{"formula": "hydroxylated monoclinic HfO2(-111), with 2.3 terminal OH and 2.3 bridging OH per nm²", "case": "reaction O-H* + AlCl3 → O-AlCl2* + HCl (first ligand exchange), 1.31 nm² surface cell", "xc": "RPBE//r²SCAN+rVV10", "remark": "not checked against measurements; other bonds change too", "initial-state adsorption energy ΔE_ads (negative if energetically favourable) [eV]": -1.67, "overall reaction energy ΔE (isolated reactants → isolated products) [eV]": -0.83}
{"formula": "Ge(001) surface with a 2×1 surface unit cell and H termination", "case": "reaction SiH2Cl2(g) + H* → SiH2Cl* + HCl(g) (exchange with a surface group; the two bonds swap partners) at a surface Ge atom, surface cell area 2.56 nm²", "xc": "r²SCAN+rVV10", "remark": "not checked against measurements", "binding energy before reaction (negative if bound) [eV]": -0.29, "reaction energy ΔE, separated reactants → separated products [eV]": 0.52, "E_rxn with the gaseous product still adsorbed, relative to the separated reactants [eV]": 0.28, "desorption energy of the gaseous product [eV]": 0.24}
{"formula": "Si(001)-(2×1):H surface, apart from the reacting sites", "case": "reaction SiCl4(g) → SiCl3* + Cl* (dissociative adsorption; SiCl3 goes to the Ge atom and Cl to the Si atom) at neighbouring atoms of two dimers in one row (bare Si and bare Ge), surface cell area 2.36 nm²", "xc": "r²SCAN+rVV10", "remark": "not checked against measurements", "binding energy before reaction (negative if bound) [eV]": -0.34, "overall reaction energy, from the separated reactants to the product [eV]": -2.45}
{"formula": "H-terminated Si(111)", "case": "reaction Si3H8(g) + H* → Si2H5* + SiH4(g) (exchange with a surface group; the molecule's Si atom gives one of its own H atoms to the leaving group, and takes the surface's) at a surface Si atom, 1.15 nm² surface cell", "xc": "rev-vdW-DF2//r²SCAN+rVV10", "remark": "not checked against measurements", "initial-state adsorption energy ΔE_ads (negative if energetically favourable) [eV]": -0.35, "overall reaction energy ΔE (isolated reactants → isolated products) [eV]": -0.43, "net energy change for adsorption plus surface reaction, starting from separated reactants and excluding product desorption [eV]": -0.63, "desorption energy of the gas-phase product [eV]": 0.20}